Computed values

At the rev-vdW-DF2//r²SCAN+rVV10 level, a neutral S atom on Si's site in clean Si(001)-(2×1) surface (2.36 nm² cell) (remark: r2SCAN+rVV10 missed its lab check; includes a rearrangement of the surface; its electronic state is in doubt; the reference's carrier lies at the surface, so it depends on that one's depth) shows a segregation energy from the ninth to the third atomic layer (between the dimer rows), negative if favourable of -0.19 eV.